Calculated properties

- Si vacancy with added H near the interface of nitrided SiO2 on 4H-SiC(11-20), Δz = 2.2 Å into 4H-SiC from interface 1: HSE06 (remark: one site in one model; a metastable level; the passivant doesn't stay bonded at the defect; the defect moves or rebonds away from this site; includes a wider rearrangement of the stack; its depth differs with its charge; a broken-symmetry spin state; this method missed its lab check) thermodynamic transition level ε(+1/0) relative to the 4H-SiC valence band maximum 0.61 eV